First-principles data

| Formula | Space group | System | Functional | Remark | Result |
|---|---|---|---|---|---|
| tantalum nitride (TaN) | P-62m, hexagonal | Ca_Ta, lowest of the nonequivalent sites, elemental-reference or zero-vacancy-energy bounds for the rich limits, equilibrium with other compounds disregarded | PBEsol on r²SCAN geometries | not checked against measurements; may not be converged with the cell's size | solution energy (Ta-rich, Ca from bulk Ca) 0.58 eV; solution energy (N-rich, Ca from bulk Ca) -2.11 eV |
| gaseous Sc(SiMe3)Cl2 | - | name: dichloro(trimethylsilyl)scandium | binary-encounter-Bethe (BEB) theory on G0W0 levels//ωB97X-D3(BJ) | not checked against measurements | total electron-impact ionization cross section at 70 eV 24.4 Å²; total electron-impact ionization cross section at 100 eV 23.2 Å²; total electron-impact ionization cross section at 200 eV 17.8 Å²; total electron-impact ionization cross section at 500 eV 10.2 Å²; total electron-impact ionization cross section at 1000 eV 6.10 Å² |
| wurtzite zinc oxide | P6₃mc, hexagonal | vacancy-mediated beryllium diffusion on the zinc sublattice, path: the lowest for long-range travel, charge -2 | r2SCAN | a rival form or path lies close; not checked against measurements | lowest principal value of the saddle's elastic dipole less the ground state's orientation average (positive if it expands the crystal) 5.6 eV; middle principal value of the saddle's elastic dipole less the ground state's orientation average (positive if it expands the crystal) 6.8 eV; highest principal value of the saddle's elastic dipole less the ground state's orientation average (positive if it expands the crystal) 8.8 eV |
| HCOOH* → COOH* + H* on Ir(111) precovered with 2.9 PF₃/nm² | - | cell cross-section 1.03 nm^2 | r²SCAN+rVV10//rev-vdW-DF2 | not checked against measurements | reaction energy (each species adsorbed separately) -0.86 eV |
| MgF2(110) | - | top Mg atom (originally bonded to 5 F) carrying 1 CH3CN, 1.58 nm² cell | r²SCAN+rVV10 | - | Bader charge of the Mg atom 1.79 e; total Bader charge of the ligands 0.03 e; outward displacement of the Mg atom 0.14 Å; length of the Mg atom's shortest bond to the surface 1.98 Å; number of the Mg atom's remaining bonds to the surface 5 |
| surface reaction MoOCl₄_ads → MoCl₄_ads + O_ads on Mo(321) with 7.2 × 10¹⁴ cm⁻² of preadsorbed Cl | - | cell cross-section 1.11 nm^2 | optB88-vdW//rev-vdW-DF2 | the same calculation in rev-vdW-DF2 missed its lab check on clean surfaces' barriers; the layer rearranges into a higher form than its reference, and a lower one may exist; any barrier to entering the layer is left out; further bonds break past the saddle | energy of the transition state relative to the gas-phase reactant -2.51 eV |
| HZO (HfZrO₄) | Cmmm, orthorhombic | Ptᵢ | r²SCAN with HSE06 band edges | a lower state may be missing; spin-orbit coupling matters here, and is left out; less sure for a partly filled d or f shell; an unsure finite-size correction; the host's gap may be too narrow | transition level above valence band (+4/+2) 2.00 eV; transition level below conduction band (+4/+2) 3.30 eV |
| amorphous In-Ga oxide (In:Ga = 3:1) | - | O atom (bonded to 4 In; 2.61 Å from the defect) at an O vacancy holding two H (charge 0; as two H on metals; the missing O was bonded to 4 In; nearest metals In at 2.2 Å, In at 2.2 Å, In at 2.2 Å, In at 2.4 Å and In at 3.7 Å) | LAK on r²SCAN geometries | such values missed their lab check; a learned potential made the glass | quadrupole coupling C_Q of ¹⁷O -3.01 MHz |
| amorphous phase of In-Ga-Zn-O with 2:3:1 cation stoichiometry | - | Ga atom (bonded to 4 O; 3.52 Å from the defect) at an O vacancy (charge +2; the missing O was bonded to 1 In and 2 Ga; nearest metals In at 2.0 Å, Ga at 2.3 Å, Ga at 2.5 Å, Ga at 3.5 Å and Ga at 3.7 Å) | r2SCAN | not checked against measurements; a learned potential made the glass; includes a lasting rearrangement of the glass; without the cell's charged background, about 0.2 eV higher per unit of positive charge; with the core hole its sign may differ | initial-state Ga 1s binding-energy shift (relative to its element's mean in the defect-free film) -0.22 eV; initial-state Ga 1s binding-energy shift (relative to the same atom without the defect) -0.33 eV |
| Al₂O₃ in non-crystalline form | - | one triplet O2 molecule, lowest-energy interstitial site of one cell, centre 2.31 Å from the nearest pristine host atom, shortest contact with the host O···Al 2.39 Å, static configuration | r²SCAN+rVV10 | a learned potential made the glass; the search can miss sites where the gas takes an electron or reacts | Bader charge of the molecule -0.20 e; share of the free molecule's spin that stays on it 0.92; bond length in the molecule 1.234 Å; largest displacement of an atom of the glass 0.30 Å; strain energy of the glass 0.19 eV |
| interstitial H near the HfO₂/GaN(0001) interface | - | z = 5.1 Å into the GaN from interface 2, GaN N face (000-1) against HfO₂, coordination 1 N (q = +1) and 3 Ga (q = -1) | HSE06 | one site in one model | net spin moment (charge state -1) 0.00 μB; length of the H atom's shortest bond, to Ga (charge state -1) 1.813 Å; intrinsic atomic orbital (IAO) charge of the H atom (charge state -1) -0.24 e |
| *Si₃H₈ + *F → *SiH₃SiH₂SiH₂ + *HF on C54-TiSi₂(111), Si-terminated, with 13.2 F/nm² preadsorbed | - | cell cross-section 1.36 nm^2 | r²SCAN+rVV10//rev-vdW-DF2 | the same calculation in rev-vdW-DF2 missed its lab check on clean surfaces' barriers; the layer has a lower arrangement that the search missed; the barrier may be too high, as the path starts above the reactants' lowest state; the surface itself rearranges; the layer rearranges into a lower form than its reference; the search may have missed a lower arrangement of the layer; may include a further rebuilding of the surface; the layer is metastable; it binds differently on the clean surface | energy of the transition state less that on the clean surface, both relative to the gas 0.40 eV |
| S-for-Ni substitution at the coincidence-site-lattice interface of NiSi₂(111) (Si-terminated) and TaN(0001) (WC-type, Ta-terminated) | - | solute coverage 1 atom per 0.88 nm², 7:12 coincidence cell, 10.9° rotation, TaN strained -1% and -1% | r2SCAN | this method missed its lab check; an idealized interface, with no sites tried inside the TaN; the host has moments that may be an artifact; the conductor would break within itself first | Rice-Wang change in the work of separation per solute atom (negative if embrittling) (solute on the NiSi2 fracture surface) -1.29 eV; change in the work of separation per area (solute on the NiSi2 fracture surface) -0.24 J/m² |
| gaseous PO2H | - | name: hydridodioxophosphorus | G0W0@ωB97X-D3(BJ)//ωB97X-D3(BJ) | not checked against measurements | binding energy of occupied level 6 (counted from the highest, with levels of like energy grouped) 20.2 eV; binding energy of occupied level 7 (counted from the highest, with levels of like energy grouped) 31.4 eV; binding energy of occupied level 8 (counted from the highest, with levels of like energy grouped) 32.8 eV |
| m-zirconium dioxide | - | F_O-Ti_Zr complex, charge 0, spin 1/2, on the O site with 3 Zr at a mean 2.09 Å, about C1 symmetry, nucleus: O with 3 Zr at 2.15 to 2.27 Å and 1 Ti at 2.16 Å, 2.16 Å from the atom with the most spin | r²SCAN on HSE06 geometries | - | quadrupole coupling eQVzz/h of ¹⁷O -0.79 MHz; net spin on the atom (in its Voronoi cell) 0.008 electrons |
| α-cristobalite SiO₂(101) surface with 4.9 single silanol groups per nm² | - | Zr atom (in C13H17O4Zr; bonded to O and 6 C, and to O of the surface) of the adsorbed product of the step O-Zr(MeCp)2(OMe)* + O3 → O-Zr(MeCp)(OMe)(MeCpO3)* (earlier: Zr(MeCp)2Me(OMe) binds at O-H and loses Me as CH4), surface concentration Γ = 0.61 nm⁻² | PBEsol ΔSCF on r²SCAN+rVV10 geometries | its lab check passed, but had no case like this; its calibration, in a metal, may not carry over; the product may have lower forms; less sure for a transition metal in a compound | core-level Zr 3d5/2 binding energy (from the vacuum level of the adsorbate-free surface, calibrated to one measured line) 186.92 eV |
| a Si dangling bond (backed by two Si and one Ge) near the interface of SiO2 on Si0.5Ge0.5(001) strained to Si | - | 0.8 Å into the Si0.5Ge0.5 from interface 2, total charge 0, reaction: Si-H + H′2 → Si-H′ + HH′ | r2SCAN | one path at one site in one model; the same calculation in HSE06 missed its lab check | energy of the initial state relative to the neutral passivated site alone and H2 in the gas 0.26 eV; energy of the transition state relative to the neutral passivated site alone and H2 in the gas 2.60 eV; energy of the final state relative to the neutral passivated site alone and H2 in the gas 0.64 eV |
| low-density amorphous InGaZnO₄ (4.75 g/cm³) | - | mean spectrum of 64 random O atoms, non-defective, convolved with a 1 eV broadening function, energies calibrated using the peak observed for ZnO | r²SCAN with half a core hole | not checked against measurements; a learned potential made the glass | peak cross-section of the O K-edge absorption (the only peak) 0.95 Mb |
| gaseous Sb(OEt)3 | - | name: triethoxoantimony | G0W0@ωB97X-D3(BJ)//ωB97X-D3(BJ) | not checked against measurements | binding energy of occupied level 2 (counted from the highest, with levels of like energy grouped) 10.3 eV; binding energy of occupied level 3 (counted from the highest, with levels of like energy grouped) 10.6 eV; binding energy of occupied level 4 (counted from the highest, with levels of like energy grouped) 10.9 eV; binding energy of occupied level 5 (counted from the highest, with levels of like energy grouped) 11.3 eV; binding energy of occupied level 6 (counted from the highest, with levels of like energy grouped) 12.4 eV; binding energy of occupied level 7 (counted from the highest, with levels of like energy grouped) 13.2 eV |
| HNMe2 adsorbed on Si(111), with one F on each top Si atom | - | coverage 0.87 per nm², intact | HSE06-D3//r²SCAN+rVV10 | not checked against measurements; an idealized termination | adsorption energy (negative if bound) -0.55 eV |
| cubic Y2O3 | Ia-3 | Ca on Y's site next to interstitial H, charge 0, C1 symmetry, local vibrational mode: the highest of 3, mainly a stretch of O-H | r2SCAN | - | isotope shift of the harmonic wavenumber (D in place of the defect's H) -931.7 cm-1; harmonic H/D wavenumber ratio (D in place of the defect's H) 1.373; isotope shift of the harmonic wavenumber (¹⁸O in place of ¹⁶O at an O 0.98 Å from the defect's H) -11.3 cm-1 |
| the reaction WO2Cl2* + Si* → WO2Cl* + SiCl* on Si-terminated tetragonal WSi2(112) precovered with 14.5 Si per nm² | - | 1.24 nm² cell | RPBE//rev-vdW-DF2 | the surface itself rearranges; the search may have missed a lower arrangement of the layer; only an estimate, as no saddle converged | activation barrier from the separately adsorbed reactants 1.30 eV; energy of the transition state less that on the clean surface, both relative to the gas 0.97 eV |
| the gas-phase dissociative ionization e⁻ + AlCl2(iPr-amd) → AlCl(iPr-amd) + Cl⁺ + 2 e⁻ | - | iPr-amd: N,N'-diisopropylacetamidinato | r²SCAN-D4//ωB97X-D3(BJ) | not checked against measurements | thermochemical threshold energy at 0 K 18.32 eV |
| CoSi₂(001)/Pca2_1-Hf₀.₅Zr₀.₅O₂(001)/CoSi₂(001) junction in short circuit with Si termination of both electrodes | - | 8 cation planes thick, ordered alloy, fluorite-type CoSi2 strained to fit the film, abrupt single-domain model, polarization counted from cubic fluorite, with 1/2 O removed and 1/2 N added for each outermost cation at its top interface, polarized away from the top interface, at the interface that the polarization points away from | r²SCAN+rVV10 | not checked against measurements; the electrode is strained by up to 5.1% | areal density of contacts from the film's Hf to the electrode's Si 11.4 per nm²; shortest length of contacts from the film's Hf to the electrode's Si 2.88 Å; mean length of contacts from the film's Hf to the electrode's Si 3.20 Å; areal density of contacts from the film's Zr to the electrode's Si 11.4 per nm²; shortest length of contacts from the film's Zr to the electrode's Si 3.00 Å; mean length of contacts from the film's Zr to the electrode's Si 3.21 Å |